DFT results

Compound, Space group, System, Functional, Bader charge of the Nb atom (defect charge +1) [e], Bader charge of the Nb atom (defect charge 0) [e]
ordered Ga0.5Al0.5Sb, "P-4m2, #115", "Nb dopant on an Al site (Nb_{Al}), chemically ordered alloy", r2SCAN+rVV10, 1.06, 0.97